Relaxed structures from a DFT study of an ordered alloy with Ge on 1 of 8 Si sites in Si (Fd-3m); neutral Si7Ge cell of symmetry P-43m, in shear on (111) along [11-2]

They can include metastable forms, forms that only their symmetry keeps from distorting, and reference structures, such as a clean host or a free molecule. Many lattices were held, and may come from another functional.

The crystal with its guest (Si7Ge), relaxed in r2SCAN with the lattice free:
{"group": "P-43m", "cell": {"a": 5.466}, "sites": [["Ge", "1b", 0.5, 0.5, 0.5], ["Si", "3d", 0, 0, 0.5], ["Si", "4e", 0.2474, 0.2474, 0.7526]]}
